Computed values

When polar orthorhombic (Pca21) HfO2 with Mg on 6.25% of the cation sites and Mo on 6.25% of the cation sites (stress-free, one quasi-random Hf28Mg2Mo2O64 cell, single domain, axis 1 the long one and 3 along the polarization as counted from fluorite) is calculated with r2SCAN+rVV10, the electronic (clamped-ion) part of the piezoelectric coefficient e33 is 0.60 C/m2, the internal-strain part of the piezoelectric stress constant e33 is -2.13 C/m2 and the clamped-ion elastic stiffness C33 is 450 GPa.